Computed values

We ran transition-state theory on r2SCAN+rVV10 on the reaction Al-O + NH3 → Al-NH2 + H-O of one molecule with one Al-O bond in amorphous Al2O3 (at one 1.88 Å bond picked for a low transition state, with the attacked Al bonded to 5 O, and the leaving O to 3 Al at angles of 94° and 131° to the bond) (remark: not checked against measurements; a learned potential made the glass; other bonds change too; may be several orders of magnitude too high; the search is unsure in glasses with a metal; the attacked bond doesn't fully break; no tunnelling or back reaction) and found that its reaction rate per bond at 25 °C in equilibrium with a gas reservoir at 1 bar (log10 of the value in s⁻¹) is -5.2.
We ran PBE0-D3(BJ)//ωB97X-D3(BJ) on the gas-phase dissociation Sc(OMe)3 → Sc(OMe)2 + OCH3 (remark: not checked against measurements) and found that its bond cleavage energy at 0 K is 4.65 eV.
When a surface Ir atom (bonded to 9 Ir, and to Ga of the adsorbate; level with the adsorbate-free surface's top heavy atom; one of 3 alike) beside reacted GaMe3 (split into CH3Ga (on Ir) and 2 × CH3 (on Ir)) on Ir(111) (clean surface) (coverage 0.98 per nm²) is calculated with r2SCAN ΔSCF on r2SCAN+rVV10 geometries (remark: its lab check passed, but had no case like this; other products may be lower), the Ir 4f7/2 core-level binding energy relative to E_F (calibrated against one experimental peak) is 60.30 eV, the XPS chemical shift of Ir 4f7/2 from the substrate component is -0.51 eV, the initial-state component of the Ir 4f7/2 binding energy shift with respect to the substrate line is -0.57 eV and the final-state component of the Ir 4f7/2 CLS (referenced to the substrate line) is 0.06 eV.
When defect complex of an oxygen vacancy and an added nitrogen atom near the a-Al₂O₃/a-InGa₃Zn₂O₈ heterointerface (5.2 Å into the amorphous Al2O3 from interface 1) is calculated with HSE06 hybrid DFT (remark: one site in one model; this method missed its lab check), the thermodynamic transition level ε(+3/+2) relative to the valence band maximum of amorphous InGa₃Zn₂O₈ is 1.57 eV, the thermodynamic transition level ε(+2/+1) relative to the valence band maximum of amorphous InGa₃Zn₂O₈ is 1.67 eV, the thermodynamic transition level ε(+2/0) relative to the valence band maximum of amorphous InGa₃Zn₂O₈ is 1.73 eV, the thermodynamic transition level ε(+1/0) relative to the valence band maximum of amorphous InGa₃Zn₂O₈ is 1.80 eV and the thermodynamic transition level ε(0/-1) relative to the valence band maximum of amorphous InGa₃Zn₂O₈ is 2.24 eV.
We ran r2SCAN meta-GGA on an O atom (bonded to 2 In and 1 Ga; 3.88 Å from the defect) at an O vacancy holding one H (charge +1; as H on metal; the missing O was bonded to 2 In and 1 Ga; nearest metals Ga at 1.9 Å, In at 2.4 Å, In at 2.9 Å, Zn at 3.3 Å and Zn at 4.0 Å) in low-density amorphous InGaZnO₄ (4.75 g/cm³) (remark: such values missed their lab check; a learned potential made the glass) and found that its ¹⁷O quadrupole coupling constant (C_Q) is 3.16 MHz and its electric-field-gradient (EFG) asymmetry η is 0.86.
We ran harmonic transition-state theory on r2SCAN+rVV10//rev-vdW-DF2 on the reaction MoCl4* + H* → MoCl3* + HCl* on Mo(321) (remark: the same calculation in rev-vdW-DF2 missed its lab check on barriers; probably too high; only an estimate, as no saddle converged; a reactant or product has no intact minimum) and found that its common logarithm of the rate constant of the forward reaction in s⁻¹ per site, at 200 °C and unit coverages is -18.8, its common logarithm of the rate constant of the forward reaction in s⁻¹ per site, at 300 °C and unit coverages is -12.9 and its common logarithm of the rate constant of the forward reaction in s⁻¹ per site, at 400 °C and unit coverages is -8.8.
We ran rev-vdW-DF2//r2SCAN+rVV10 on Mo(CO)6 adsorbed on amorphous SiO₂ with a methylated surface, used as a model of SiOCH, having 2.8 Si-CH₃ and 1.4 OH per square nanometer (1.45 nm² cell) (remark: not checked against measurements; one patch of a glass that a learned potential made; the slab may have a lower form) and found that its molecular E_ads, negative for exothermic adsorption is -0.50 eV.
When barium-doped HfO₂ in the polar Pca2_1 phase, Ba on 3.12% of cation sites with compensating V_O on 1.56% of O sites ((111) film at +3% biaxial strain, one quasi-random Hf31BaO63 cell, uniform polarization reversal with oxygen crossing the cation planes, through Pbcm) is calculated with r2SCAN+rVV10, the average displacement of the anions with respect to the cations is 0.781 angstrom and the path-averaged Z* per anion is -2.06 e.
We ran HSE06 on r2SCAN geometries on a Ga atom (neighbours O at 1.84, 1.89, 1.93, 2.03 and 2.07 Å; nearest metal Ga at 2.91 Å; 5.22 Å from the defect) at an O vacancy (charge +1; the missing O was bonded to 3 Ga; nearest metals Ga at 1.9 Å, Ga at 2.2 Å, Ga at 2.6 Å, Ga at 2.7 Å and Ga at 2.9 Å) in Ga₂O₃ in the amorphous phase (remark: a learned potential made the glass; this form is never the stable one in HSE06) and found that its s-projected atomic spin population (PAW sphere) is 0.002 electrons, its α minus β p-electron population in the atom's PAW sphere is 0.001 electrons and its atomic d spin population ρ_d within the PAW radius is 0.001 electrons.
When interstitial Al in OsAl (Pm-3m) is calculated with r2SCAN meta-GGA (remark: not checked against measurements; uses lower magnetic states in which it wasn't relaxed), the defect formation energy (effective), E_f^eff, for the on-stoichiometry crystal at 300 °C is 5.88 eV.
When the reaction C4H10N* + H2O → BuNH2 + OH* at a full inhibitor layer of butylamine (bound by BuNH2 + OH* → C4H10N* + H2O; 4.2 per nm²) on a-HfO₂ (6.7 OH/nm²) (1.19 nm² cell) is calculated with HSE06-D3(BJ)//r2SCAN+rVV10 (remark: r2SCAN+rVV10 missed its lab check on layers' densities and losses; a higher saddle may lie on the way; a lower path may exist; an unconfirmed saddle; one patch of a glass that a learned potential made), the activation barrier relative to the adsorbed state is 1.00 eV and the apparent activation energy relative to the separated reactants is 0.21 eV.
We ran RPBE on rescaled r2SCAN geometries on B trapped at a vacancy of Al in CuAl2 (I4/mcm) (B next to 4 Al and 4 Cu, including the vacancy's formation, B taken from α-rhombohedral B, removed Al referred to the pure element) (remark: not checked against measurements) and found that its energy of solution ΔE_sol (ZPE not included) is 1.96 eV.
When a C atom (in C2H6Ga; bonded to 3 H and Ga; one of 2 alike) of reacted GaMe3 (split into C2H6Ga (on As) and CH3 (on Ga)) on pristine GaAs(110) (coverage 0.74 per nm²) is calculated with PBEsol ΔSCF on r2SCAN+rVV10 geometries (remark: not checked against measurements; other products may be lower), the C 1s binding energy shift with respect to C bound to 3 H and one Ga in gaseous trimethylgallium is -0.88 eV.
We ran r2SCAN meta-GGA on an H atom (neighbours Zn at 1.72 Å (which has 4 O), Zn at 1.87 Å (4 O); nearest O at 2.23 and 2.31 Å) with the most spin in its sphere at interstitial H (charge 0; as H on metal; nearest metals Zn at 1.7 Å, Zn at 1.9 Å, Zn at 2.5 Å, Zn at 3.1 Å and Zn at 3.1 Å) in amorphous indium-zinc oxide (1:1 In:Zn) (remark: a learned potential made the glass; the structure isn't a minimum in HSE06; this form is never the stable one in HSE06) and found that its s-projected atomic spin population (PAW sphere) is 0.204 electrons.
We ran PBE0-D3(BJ)//ωB97X-D3(BJ) on cleavage of the CoCl(CO)₂–CO bond in gas-phase CoCl(CO)₃ (remark: not checked against measurements; a ground state's spin is unsure) and found that its bond cleavage energy at 0 K is 0.98 eV.
When gaseous W(NtBu)2(NMe2) (name: bis(tert-butylimido)(dimethylamido)tungsten) is calculated with r2SCAN-D4//ωB97X-D3(BJ) (remark: not checked against measurements), the vertical IP is 7.01 eV, the adiabatic IE is 6.41 eV, the vertical EA is 0.85 eV, the adiabatic electron affinity EA_ad is 1.07 eV and the vertical detachment energy of the anion is 1.10 eV.